the reaction Al(CH3)(Cp)* → Al(Cp)* + CH3* on Al-terminated NiAl(100) | harmonic transition-state theory on optB88-vdW//rev-vdW-DF2 (remark: the same calculation in rev-vdW-DF2 missed its lab check on barriers; an adsorbate's ring lies on the surface, and has nearly left its metal; the saddle is mainly another motion than the bond's breaking) | base-10 logarithm of the forward reaction rate constant in s⁻¹ at 200 °C 5.3 | base-10 logarithm of the forward reaction rate constant in s⁻¹ at 300 °C 6.5 | base-10 logarithm of the forward reaction rate constant in s⁻¹ at 400 °C 7.3 | lg(k_rev/s⁻¹) at 300 °C, site-normalised, unit coverages 3.5